Computed values

tetragonal BeCdS2 in #92 by r2SCAN+rVV10 → E_form -0.93 eV/atom
orthorhombic LuBa2H3O2 in #66 by DD-RSH-CAM with spin-orbit coupling → offset of the lowest direct gap above the band gap calculated with DD-RSH-CAM 0.22 eV
MAX-phase GaTi2C (20-21) surface by DFT-r2SCAN → γ_surf 2.13 J/m²
monoclinic NbAlO3 (010) surface in #8 by DFT-r2SCAN → γ_surf 2.36 J/m²
V2W in I4/mmm by DFT-r2SCAN → shear modulus G 31 GPa, Young modulus 88 GPa
tetragonal Al2La5CsN2 in #123 by DFT-r2SCAN (remark: the magnetic order is undecided) → total magnetic moment per atom 0.04 Bohr magnetons per atom
tetragonal ordered Ge0.5Si0.5Se2 in #82, arsenic-for-selenium substitution by r2SCAN, against HSE06's band edges → acceptor CTL w.r.t. VBM 2.18 eV, acceptor PL peak energy 0.28 eV, classical capture barrier height in the configuration coordinate diagram 0.04 eV
trigonal Al6CuNi3 in #156 by DFT-r2SCAN → density 4.86 g/cm^3, energy relative to competing phases -7 meV per atom, atomisation energy per atom 4.50 eV/atom, DOS at EF 0.21 per eV per atom
Na3Ga3Sb4O12 in I-43d by DFT-r2SCAN → compression modulus 41 GPa
rhombohedral VScO3 in #148 by DFT-HSE06 → computed smallest direct gap 2.78 eV
orthorhombic IrYB2 in #38 by DFT-r2SCAN → E_form -0.63 eV/atom
orthorhombic NdPrF6 in #26 by DFT-r2SCAN (remark: 4f moments left out) → total magnetic moment per atom 0.00 Bohr magnetons per atom